[r2SCAN with HSE06 band edges] Ga2O3 (gallia) (Pbcn), Cl_O center, Wyckoff position 8d at (0.15, 0.39, 0.4), chemical potential limit that minimizes the defect formation energy (remark: further charges may be stable): defect formation energy ΔHD,q (q = +1, EF = EV) = -0.46 eV
[DFT-r2SCAN] FeCa2N2 (Pnma): antiferromagnetic ordering temperature = 181 K
[DFT-r2SCAN] IrCeSr2O6 (P21/c): magnitude of the Ir spin magnetic moment with spin-orbit coupling = 0.12 μB, net spin moment with SOC = 0.22 μB per formula unit
[r2SCAN+rVV10] AuBaGeTe3 (P21/m): electric field gradient (EFG) Vzz at gold nuclei = -9.03 ×10²¹ V/m², η of the EFG at Au = 0.88
[DFT-r2SCAN] Ga2Ca3Ba2 (C2/m): electric field gradient (EFG) Vzz at barium nuclei = 4.93 ×10²¹ V/m², η of the EFG at Ba = 0.71, Ba quadrupolar coupling constant CQ (absolute value) = 28.1 MHz, max. NQR freq. (Ba) = 15.2 MHz, electric field gradient (EFG) Vzz at gallium nuclei = -6.27 ×10²¹ V/m², η of the EFG at Ga = 0.95
[r2SCAN+U+rVV10 shifted to the HSE06 gap] MnRbH2Cl8 (P-1): refractive index n (λ → ∞) = 2.21, electronic dielectric constant = 4.98, index of refraction at 589 nm = 2.18, static electronic birefringence = 0.695, birefringence value (Δn) at λ = 589 nm = 0.610, direct absorption edge (α = 1 μm⁻¹) = 1.30 eV
[r2SCAN with HSE06's shift] non-crystalline Sb–Se (12 at.% Sb and 88 at.% Se): calculated optical band gap Eg from the Tauc plot = 1.566 eV, index of refraction at 1550 nm = 2.718
[r2SCAN+rVV10] C20H22F6S2Sb (P-1): formation energy from the elements = -0.4 eV atom⁻¹
[r2SCAN with HSE06 band edges] Al2GaP3 (Cc), V_Al center, at (0.5, 0.08, 0.5), Wyckoff 4a (remark: further charges may be stable): ZPL (h⁺ capture at q = -2) = 1.38 eV, reorganization energy for hole capture by the q = -2 defect = 0.19 eV, mean phonon energy ħω for hole capture at q = -2 = 30 meV, PL band maximum ħω_max for radiative capture of a VBM hole in charge state -2 = 1.19 eV, spectral width of the emission at T = 300 K (h⁺ capture, initial q = -2) = 0.25 eV
[r2SCAN+rVV10] Ge0.875V0.125S (Pnma), random alloy (remark: The cell didn't keep the structure that is given, since its layers have bonded to each other (one V-S contact between them has closed from 3.18 to 2.51 Å), so its values are those of a distorted form): formation energy from the elements = -0.3 eV atom⁻¹
[DFT-r2SCAN] Ga3CuIr (C2/m): electric field gradient (EFG) Vzz at iridium nuclei = 6.05 ×10²¹ V/m², η of the EFG at Ir = 0.04, Ir quadrupolar coupling constant CQ (absolute value) = 119 MHz, max. NQR freq. (Ir) = 59.7 MHz
[DFT-r2SCAN] Al4AuY5 (P4/mmm): electric field gradient (EFG) Vzz at gold nuclei = -3.24 ×10²¹ V/m², η of the EFG at Au = 0.00, Au quadrupolar coupling constant CQ (absolute value) = 42.9 MHz, max. NQR freq. (Au) = 21.5 MHz
[DFT-r2SCAN] Y3Cu3Al (C2/m): ωp = 2.43 eV, rms electron group velocity at EF = 2.53 ×10⁵ m/s, interconnect figure of merit ρλ = 22.9 ×10⁻¹⁶ Ω m², smallest intraband plasma frequency = 1.47 eV, maximum plasma frequency = 3.54 eV, product of resistivity and electron mean free path along the most favourable axis = 11.0 ×10⁻¹⁶ Ω m²
[r2SCAN+U+rVV10] Cu2PbLiCl6 (C2): calculated smallest valence-to-conduction band separation at the same k-point = 0.22 eV, calculated band-gap energy (incl. SOC) = 0.17 eV
[r2SCAN+rVV10 shifted to the HSE06 gap] C15H9N (Fdd2): theoretical maximum power conversion efficiency of a 0.5 μm thick solar cell from direct absorption = 1.2 %
[r2SCAN + spin-orbit coupling] Al2BaSi2 (Cmcm), n-type carriers (remark: The undoped crystal's own electrons and holes change the coefficient by 10 μV/K or more up to 10²¹ per cm³ at 300 K, up to 10²¹ at 600 K and up to 10²¹ at 900 K, and the second set's often at heavier doping and lower temperature too. Those values hang on the overlap, and on giving electrons and holes the same relaxation time. r2SCAN can close a real gap): Seebeck coefficient at 300 K and a carrier concentration of 1e+18 cm⁻³ = -6 μV K⁻¹
[r2SCAN+U+rVV10] NiS2O6F2 (P-3), at 300 kelvin: percentage share of four-phonon interactions in the scattering of heat-conducting phonons = 8, coherences' conductivity κC as a percentage of total lattice thermal conductivity = 6
[r2SCAN + spin-orbit coupling] CoRuRh2 (Pmmm): magnetic anisotropy constant K = 0.34 MJ/m³, magnetic anisotropy ΔE = 0.11 meV per magnetic atom
[DFT-r2SCAN] InIr2RhB (P4/mmm): B quadrupolar coupling constant CQ (absolute value) = 0.348 MHz, max. NQR freq. (B) = 0.174 MHz
[DFT-r2SCAN] Al2AuPtCa (P4/nmm): electric field gradient (EFG) Vzz at platinum nuclei = -1.62 ×10²¹ V/m², η of the EFG at Pt = 0.00
[r2SCAN+U] ErCrO4 (I4122): square root of the c-axis mean-square displacement (MSD) of Er at 298 K = 0.061 Å, square root of the mean-square displacement (MSD) of Er along an axis normal to c at 298 K = 0.070 Å, square root of the c-axis mean-square displacement (MSD) of Cr at 298 K = 0.056 Å, square root of the mean-square displacement (MSD) of Cr along an axis normal to c at 298 K = 0.069 Å, square root of the c-axis mean-square displacement (MSD) of O at 298 K = 0.082 Å, square root of the mean-square displacement (MSD) of O along an axis normal to c at 298 K = 0.099 Å
[r2SCAN + spin-orbit coupling] Al2CO (aluminum monoxycarbide) (R-3m) (remark: The undoped crystal's own electrons and holes change the coefficient by 10 μV/K or more up to 10¹⁸ per cm³ at 900 K, and the second set's often at heavier doping and lower temperature too. Those values hang on the gap, and on giving electrons and holes the same relaxation time. r2SCAN usually makes a gap too narrow. HSE06 gives these bands a gap of 1.76 eV): electrical conductivity per relaxation time σ/τ of the undoped material at 600 K = 5.8e-05 ×10¹⁸ per Ω m s
[r2SCAN+rVV10] PuAuKSe3 (Cmcm): electric field gradient (EFG) Vzz at gold nuclei = -12.5 ×10²¹ V/m², η of the EFG at Au = 0.27
[G₀W₀@HSE06] chalcopyrite copper aluminium diselenide (I-42d), at the r2SCAN geometry: calculated band gap Eg = 2.8 eV; vs measured: band gap = 2.7 eV